Computed values

[DFT (PBEsol)] GeBiSbTe₄, two-dimensional crystal, uniaxially strained in-plane by +2%, normal to a shortest lattice vector (remark: doubtful): ionization energy = 5.29 eV
[HSE06@PBE] PbBr₂ (lead bromide), two-dimensional crystal: ionization energy = 7.49 eV
[DFT-LDA] WMoSe₄, two-dimensional crystal: ionization energy = 5.46 eV
[DFT (PBE)] GeS (germanium monosulfide), two-dimensional crystal, in-plane εxx = εyy = -1.2% (remark: doubtful: it relaxed to a cell whose proportions differ from the given one's by over 8%): ionization energy = 4.88 eV
[DFT (PBEsol)] MnPO₃, two-dimensional crystal (remark: not the ground state): ionization energy = 6.47 eV
[HSE06@PBE] Ge₂TeSe, two-dimensional crystal, uniaxial strain of +2% parallel to the shortest primitive vector, no Poisson relaxation (remark: doubtful): ionization energy = 4.72 eV
[PW91] GaSe (gallium selenide), two-dimensional crystal, +1% uniaxial strain along the shortest lattice vector: ionization energy = 5.86 eV
[HSE06@PBE] BiSb₃Se₂Te₄, two-dimensional crystal, +0.5% uniaxial strain along the shortest lattice vector: ionization energy = 5.18 eV